Calculated properties

formula	symmetry	system	method	result
tetragonal V5Si3	-	neutral silicon vacancy, lattice site 4a (0 0 0.25), μ_Si at the Si-rich limit	DFT-r2SCAN	unrelaxed defect formation energy 3.34 eV; change in total magnetic moment 0.0 μB
InAgS2	No. 166	neutral silver vacancy, in the silver-rich limit	DFT-r2SCAN	unrelaxed defect formation energy 0.62 eV
AlGaAsP	No. 160	neutral phosphorus vacancy, in the phosphorus-rich limit	DFT-r2SCAN	unrelaxed defect formation energy 4.36 eV; change in total magnetic moment 1 μB
Ir3ZrB4	No. 176	neutral boron vacancy, 2b lattice site, (x, y, z) = (0, 0, 0), B-rich chemical potential limit	DFT-r2SCAN	unrelaxed defect formation energy -0.05 eV; change in total magnetic moment 0.0 μB
SnP	No. 107	neutral tin vacancy, in the tin-rich limit	DFT-r2SCAN	unrelaxed defect formation energy 1.59 eV
Ta3BiO9	No. 11	neutral oxygen vacancy, Wyckoff 4f, x = 0.27, y = 0.54, z = 0.47, oxygen-rich growth conditions	DFT-r2SCAN	unrelaxed defect formation energy 5.71 eV; change in total magnetic moment 0.0 μB
kyanite (Al2SiO5)	-	neutral aluminum vacancy, Wyckoff 2i, x = 0.04, y = 0.32, z = 0.3, aluminum-rich growth	DFT-r2SCAN	unrelaxed defect formation energy 14.07 eV; change in total magnetic moment 3 μB
Al9Ir3Ca2	No. 63	neutral aluminum vacancy, 8f site at (0, 0.33, 0.04), Al-rich conditions	DFT-r2SCAN	unrelaxed defect formation energy 2.79 eV; change in total magnetic moment 0.0 μB
YPS	No. 62	neutral phosphorus vacancy, in the phosphorus-rich limit	DFT-r2SCAN	unrelaxed defect formation energy 1.79 eV
CuBe2GaTe4	I-42m	neutral Cu vacancy, Cu-rich	r2SCAN+rVV10	unrelaxed defect formation energy 0.58 eV
RuV3Zr2	No. 194	neutral ruthenium vacancy, in the ruthenium-rich limit	DFT-r2SCAN	unrelaxed defect formation energy 4.60 eV; change in total magnetic moment 2.2 μB
Ta2Ca4O9	No. 165	neutral calcium vacancy, 4d position, fractional coordinates 1/3, 2/3, 0.02, calcium-rich environment	DFT-r2SCAN	unrelaxed defect formation energy 11.41 eV
InCu4Sc	No. 216	neutral scandium vacancy, in the scandium-rich limit	DFT-r2SCAN	unrelaxed defect formation energy 2.95 eV; change in total magnetic moment 0.0 μB
δ-Y2S3	-	neutral yttrium vacancy, 2e site (0.01, 0.25, 0.1), under Y-rich conditions	DFT-r2SCAN	unrelaxed defect formation energy 9.96 eV
PtBa2	No. 166	neutral platinum vacancy, in the platinum-rich limit	r2SCAN+rVV10	unrelaxed defect formation energy 1.88 eV
triclinic WCuO4	-	neutral oxygen vacancy, Wyckoff 2i, x = 0.28, y = 0.95, z = 0.91, oxygen-rich growth	DFT-r2SCAN	unrelaxed defect formation energy 4.81 eV
BaSbF5	Pbcm	neutral F vacancy, site 4d at 0.12 0.2 0.25, F-rich	DFT-r2SCAN	unrelaxed defect formation energy 5.41 eV; change in total magnetic moment 1 μB
C15 Ni2Zr	-	neutral nickel vacancy, in the nickel-rich limit	DFT-r2SCAN	unrelaxed defect formation energy 2.60 eV; change in total magnetic moment 0.0 μB
B27-TiB	-	neutral titanium vacancy, in the titanium-rich limit	DFT-r2SCAN	unrelaxed defect formation energy 5.33 eV; change in total magnetic moment 0.0 μB
A15 Mo3Ga	Pm-3n	neutral Ga vacancy, Ga-rich	DFT-r2SCAN	unrelaxed defect formation energy 3.80 eV; change in total magnetic moment 0.0 μB
In2Cu2Te3S	No. 5	neutral tellurium vacancy, lattice site 2a (0 0.76 0), μ_Te at the Te-rich limit	r2SCAN+rVV10	unrelaxed defect formation energy 3.37 eV; change in total magnetic moment 0.0 μB
W2Ba3O9	No. 166	neutral oxygen vacancy, 9e site (0.5, 0, 0), under O-rich conditions	DFT-r2SCAN	unrelaxed defect formation energy 6.07 eV; change in total magnetic moment 0.0 μB
Ag10Pd2Ca	No. 69	neutral calcium vacancy, in the calcium-rich limit	DFT-r2SCAN	unrelaxed defect formation energy 3.20 eV; change in total magnetic moment 0.0 μB
PdCo8S8	No. 225	neutral sulfur vacancy, 24e site (0.25, 0, 0), under S-rich conditions	DFT-r2SCAN	unrelaxed defect formation energy 3.92 eV; change in total magnetic moment 3.2 μB
InPd5Se	No. 123	neutral palladium vacancy, Wyckoff 4i, x = 0, y = 0.5, z = 0.28, palladium-rich growth	DFT-r2SCAN	unrelaxed defect formation energy 0.70 eV; change in total magnetic moment 0.0 μB
TlMg2Li	No. 225	neutral lithium vacancy, in the lithium-rich limit	DFT-r2SCAN	unrelaxed defect formation energy 0.13 eV
ZrMnLa2S6	No. 14	neutral sulfur vacancy, 4e site (0.26, 0.69, 0.44), under S-rich conditions	DFT-r2SCAN	unrelaxed defect formation energy 4.37 eV
NiAs-type SnPt	-	neutral tin vacancy, in the tin-rich limit	DFT-r2SCAN	unrelaxed defect formation energy 2.56 eV; change in total magnetic moment 0.0 μB
PtCaAs	No. 109	neutral arsenic vacancy, lattice site 4a (0 0 0.81), μ_As at the As-rich limit	DFT-r2SCAN	unrelaxed defect formation energy 3.17 eV; change in total magnetic moment 0.0 μB
Y2Pd2Cu15	R-3m	neutral Pd vacancy, Pd-rich	DFT-r2SCAN	unrelaxed defect formation energy 1.65 eV; change in total magnetic moment 0.0 μB
Gd2SiO5	No. 14	neutral gadolinium vacancy, 4e site (0.03, 0.12, 0.23), under Gd-rich conditions	DFT-r2SCAN	unrelaxed defect formation energy 15.26 eV; change in total magnetic moment 4 μB
Zr3Al3C5	P63/mmc	neutral C vacancy, site 4f at 1/3 2/3 0.05, C-rich	DFT-r2SCAN	unrelaxed defect formation energy 2.76 eV; change in total magnetic moment 0.0 μB